Simulation summary

[optB88-vdW//rev-vdW-DF2] surface reaction Mo(C6H6)(CO)3(ads) → Mo(C6H6)(CO)2(ads) + CO(ads) on C6H6-covered Mo(110) (1.7 C6H6 per nm²), A = 1.75 nm² (remark: the same calculation in rev-vdW-DF2 missed its lab check on clean surfaces' barriers; the barrier may be too high, as the path starts above the reactants' lowest state; the clean surface's value is doubtful): ΔETS relative to the clean surface (gas-phase reference for both) = 0.07 eV
[r²SCAN+rVV10//rev-vdW-DF2] the reaction CH3CH(CH3)OH* → CH3CH(CH3)O* + H* on Ru(0001) precovered with 1.9 chd per nm², 1.59 nm² cell, chd: 1,3-cyclohexadiene (remark: the same calculation in rev-vdW-DF2 missed its lab check on clean surfaces' barriers; the clean surface's cell may differ in width): ΔETS relative to the clean surface (gas-phase reference for both) = -0.07 eV
[r²SCAN+rVV10//rev-vdW-DF2] dissociation of adsorbed H2O into adsorbed OH and H on Rh(211) with 1.7 preadsorbed Cp ligands per nm², A = 1.78 nm² (remark: the same calculation in rev-vdW-DF2 missed its lab check on clean surfaces' barriers; the search may have missed a lower arrangement of the layer; the slab's lower magnetic state isn't used; the clean surface's cell may differ in width): ΔETS relative to the clean surface (gas-phase reference for both) = 0.13 eV
[rev-vdW-DF2] SiHCl3* dissociating to SiHCl2* + Cl* on Ni/Si-terminated NiSi(111) at 1.3 iPr-amd/nm², 1.54 nm² cell, iPr-amd: N,N'-diisopropylacetamidinate (remark: this method missed its lab check on clean surfaces' barriers; a lower path, on which other bonds change too, may exist; the clean surface was searched harder than the layer; the clean surface's cell may differ in width): ΔETS relative to the clean surface (gas-phase reference for both) = 0.40 eV
[optB88-vdW//rev-vdW-DF2] reaction Ir(hfac)(CO)2* → Ir(CO)2* + hfac* on Ir(211) precovered with 7.7 O per nm², 1.82 nm² cell, hfac: hexafluoroacetylacetonate (remark: the same calculation in rev-vdW-DF2 missed its lab check on clean surfaces' barriers; it binds differently on the clean surface): ΔETS relative to the clean surface (gas-phase reference for both) = 3.24 eV